Compound  Space group  Method  Result
La3Au4Si2  No. 12  DFT-r2SCAN  average QTAIM charge of La 1.68 e; average QTAIM charge of Au -1.09 e; average QTAIM charge of Si -0.33 e
RbKAs2S4  No. 5  r2SCAN+rVV10  average QTAIM charge of Rb 0.82 e; average QTAIM charge of K 0.84 e; average QTAIM charge of As 0.85 e; average QTAIM charge of S -0.84 e
KCdCoCl5  C2/c  r2SCAN+U+rVV10  average QTAIM charge of K 0.88 e; average QTAIM charge of Cd 1.24 e; average QTAIM charge of Co 1.24 e; average QTAIM charge of Cl -0.67 e
thio-LISICON Li4GeS4  -  DFT-r2SCAN  average QTAIM charge of Li 0.89 e; average QTAIM charge of Ge 1.45 e; average QTAIM charge of S -1.25 e
Y3Co2Cu  P4/mmm  DFT-r2SCAN  average QTAIM charge of Y 1.44 e; average QTAIM charge of Co -1.49 e; average QTAIM charge of Cu -1.34 e
Nb2Ir2Au  No. 127  DFT-r2SCAN  average QTAIM charge of Nb 1.46 e; average QTAIM charge of Ir -1.21 e; average QTAIM charge of Au -0.50 e
Sr3Au2As4  No. 12  r2SCAN+rVV10  average QTAIM charge of Sr 1.45 e; average QTAIM charge of Au -0.70 e; average QTAIM charge of As -0.74 e
Y2ZrS5  No. 62  DFT-r2SCAN  average QTAIM charge of Y 2.03 e; average QTAIM charge of Zr 2.19 e; average QTAIM charge of S -1.25 e